4H-silicon carbide (space group P6₃mc), Ga–F complex (GaSi–FC), 4H polytype, Si(h) and C(k) sites, q = +1, S = 1/2, ~C1
functional: DD-PBE0 on HSE06 geometries
remark: this charge is never the stable one
total spin population on the C atoms: 0.21 electrons
total spin population on the F atoms: 0.12 electrons
total spin population on the Ga atoms: 0.06 electrons
total spin population on the Si atoms: 0.61 electrons

C (space group Fd-3m), Mn on C's site, charge +1, spin 1, about C3v symmetry
functional: DD-PBE0 on HSE06 geometries
total spin population on the C atoms: -0.15 electrons
total spin population on the Mn atoms: 2.15 electrons